Simulation summary

According to PET-MAD-S 1.6 (machine-learned potential), LiNbO3-type ZnSnO3 in R3c has a V/N of 11 Å3/atom. According to LDA (VWN), a (100) film of TaMo (about 10 Å thick, with Ti for the outermost Ta) has a DOS near EF (about ±0.2 eV) of 1.252 states/eV per atom. At the PBE level, the (010) facet of orthorhombic FeCoB2 in Pmc21 (thickness t = 3.9 Å) shows a DOS near EF (about ±0.2 eV) of 0.960 states/eV per atom, a near-EF spin polarization of -72.25 % and a maximum spin magnetic moment on a single atom of 2.372 μ_B. According to PW91, the (0001) facet of gray antimony (Sb) (thickness t = 14.7 Å) has a DOS near EF (about ±0.2 eV) of 0.108 states/eV per atom. According to rSCAN, the (100) facet of monoclinic AuIn4 in C2/m (thickness t = 6.0 Å) has an electron work function of 4.1 eV. At the LDA level, In4AsPN2 in P-42m shows a formation energy per atom of 0.0 eV atom⁻¹. According to LDA, orthorhombic ordered CdS0.75Te0.25 in Pmm2 has an effective mass of electrons of 0.07 m₀. According to PBEsol, the (010) surface of YScInN3 in Imm2 (4.7 Å film) has a specific surface energy of 1.0 J/m². According to LDA, a neutral Si vacancy (site 1 of 4) in SnSi4Ge5 in R3m (30-atom cell) has a DOS near EF (about ±0.4 eV) of 0.195 states/eV per atom. According to PBEsol, Fe substituting for Mn in MgMnO2 in C2/m (1 in 8) has a ΔE_sub of 0.9 eV. According to revPBE, L12 MnNi3 in Pm-3m has a DOS near EF (about ±0.2 eV) of 0.949 states/eV per atom, a ⟨vF⟩ of 2.787 10⁵ m/s, a near-EF spin polarization of -1.06 % and a maximum spin magnetic moment on a single atom of 3.220 μ_B. As measured, it has an ordered moment of 3.2 μB (for Mn, ordered alloy). At the LDA level, a Se-on-N substitution (site 1 of 2) in beta-Si3N4 (1 of 16 replaced) (remark: doubtful: the moment doesn't fit the electron count, so bands are partly filled on this k-mesh) shows a net magnetic moment of the simulation cell (spin only) of 0.500 μ_B and a maximum spin magnetic moment on a single atom of 0.140 μ_B. At the PBE0@PBE level, trigonal CdZn2Se3 in P3m1 shows a computed width of the largest electronic gap close to EF of 2.413 eV and a computed energy gap between occupied and unoccupied states of 2.413 eV. According to r²SCAN, the (100) surface of Li2VO2F in C2/m (8.8 Å film) has a specific surface energy of 2.0 J/m². According to r2SCAN+rVV10, a Sb-on-Ti substitution (site 1 of 2) in orthorhombic ordered Hf0.25Zr0.25Ti0.5O2 in Imm2 (1 of 6 replaced) has a computed width of the largest electronic gap close to EF of 2.199 eV and a computed energy gap between occupied and unoccupied states of 0.000 eV. At the r²SCAN level, the (001) surface of rock-salt PbSe in Fm-3m (15.5 Å film) (remark: doubtful: it includes the strain energy of another functional's geometry) shows a specific surface energy of 0.2 J/m². At the optB88-vdW level, hexagonal ordered NbS0.5Se1.5 in P-6m2 (remark: doubtful) shows a DOS near EF (about ±0.4 eV) of 0.724 states/eV per atom. At the r²SCAN level, tetragonal HfGeSi2O8 in I-4m2 shows a formation energy per atom of -2.7 eV atom⁻¹. According to PBE, tetragonal CuAlCr4S8 in I-4m2 has a unit-cell edge length a of 7.047 Å and a unit-cell edge length c of 9.961 Å. According to PBE, the (11-20) surface of ZnHg2S2Se in P3m1 (6.2 Å film) has a specific surface energy of 0.2 J/m². At the PBEsol level, triclinic ordered Sn0.25Ge0.25Si0.5O2 in P1 shows a bulk modulus B of 12 GPa. At the PBEsol level, the (110) surface of Heusler FeCo2In in Fm-3m (6.2 Å film) shows an average nearest-neighbor distance ⟨dNN⟩ of 2.479 Å, a height difference between the highest and lowest nuclei in the film of 4.896 Å and a shortest interatomic contact of 2.447 Å. According to PBEsol, the (110) surface of chalcopyrite AgAlSe2 in I-42d (8.4 Å film) has an average nearest-neighbor distance ⟨dNN⟩ of 2.413 Å, a height difference between the highest and lowest nuclei in the film of 7.360 Å and a shortest interatomic contact of 2.303 Å. At the rev-vdW-DF2 level, Fe substituting for V in HfVTe4 in P2/m (1 in 4) shows a DOS near EF (about ±0.4 eV) of 0.627 states/eV per atom, a near-EF spin polarization of 17.01 %, a net magnetic moment of the simulation cell (spin only) of 5.504 μ_B and a maximum spin magnetic moment on a single atom of 1.514 μ_B. At the PBE level, Cu3In2AlO6 in C2/m (remark: without LO-TO splitting) shows a highest phonon wavenumber at q = 0 (without LO–TO splitting) of 702 cm⁻¹. At the r²SCAN level, neutral Y on the Nb site in fergusonite YNbO4 in C2/c (24-atom supercell) shows a net magnetic moment of the simulation cell (spin only) of 2 μ_B and a maximum spin magnetic moment on a single atom of 0.514 μ_B. At the r²SCAN level, the (110) facet of cubic LiMgAs in F-43m (thickness t = 6.6 Å) shows a specific surface energy of 0.8 J/m². At the PBE level, monoclinic Sr3Mg3N4 in P2/m shows a unit-cell edge length a of 5.841 Å, a lattice constant b of 3.914 Å and a unit-cell edge length c of 8.253 Å. According to PBE, hexagonal ZrWN2 in P-6 has a V/N of 12 Å3/atom. According to r²SCAN, a neutral Ga monovacancy in rhombohedral GaAlNAs in R3m (28-atom supercell) has a DOS near EF (about ±0.4 eV) of 0.166 states/eV per atom. At the SevenNet-0 (machine-learned potential) level, neutral Be on the Sb site in tetragonal LaBeSbO in P4/nmm (32-atom supercell, referenced to the pure elements) shows an energy of formation of 2.8 eV. At the PBE level, the (001) facet of tetragonal GaAl2 in I4/mmm (thickness t = 11.7 Å) shows an electron work function of 4.3 eV.